Computed values

Calculations on ordered MgS0.6Te0.4 in No. 44 with MS0 yield an orientationally averaged effective hole mass (harmonic average) of 0.573 m0.
With SCAN+rVV10, we obtain for CsLi2SeCl in No. 107 an orientationally averaged effective hole mass (harmonic average) of 1.899 m0.
With rSCAN, we obtain for Ga2Se5 (gallium selenide) in No. 87 (remark: doubtful) an orientationally averaged effective hole mass (harmonic average) of 0.651 m0.
With DFT (PBEsol), we obtain for ordered In0.6Al0.4P0.4As0.6 in No. 160 an orientationally averaged effective hole mass (harmonic average) of 0.119 m0, a G_VRH of 32.67 GPa, a VRH-averaged elastic modulus E of 84.13 GPa, a C11 of 115.5 GPa and a C12 of 43.73 GPa.